DFT results

At the LDA level, the (110) surface of Mg3VRh4 (space group P4/mmm) (4.3 Å film) shows a calculated Eg of 0.00 eV.

At the r2SCAN level, the (110) surface of Zr (space group Fm-3m) (14.2 Å film) shows a mean nearest-neighbour distance of 3.117 Å, a slab thickness between the outermost nuclei of 12.54 Å and a shortest interatomic contact of 3.069 Å.

According to HSE06, a neutral interstitial H atom in tetragonal V-W compound VW7 (space group P4/mmm) (32-atom cell) has an electronic density of states near the Fermi level (within about 0.4 eV) of 0.289 states/eV per atom.

According to HSE06, Mn on the Si site in wurtz-stannite CdCu2SiS4 (1 in 4) has a calculated maximum gap around the Fermi energy of 1.688 eV, a calculated highest occupied to lowest unoccupied eigenvalue gap of 0.000 eV, a net spin magnetization integrated over the cell of 3 μ_B and a largest local magnetic moment (spin contribution) of 3.986 μ_B. Measurements on undoped CdCu2SiS4 (orthorhombic, Pmn21) find a band gap of 2.45 eV.